Simulation summary

| crystal | space group | theory | calculated E_gap [eV] |
|---|---|---|---|
| Pb2ZnWO6 | Cm | an optimally tuned hybrid with spin-orbit coupling | 3.64 |
| TaAcRa2O6 | P1, #1 | r²SCANh | 4.54 |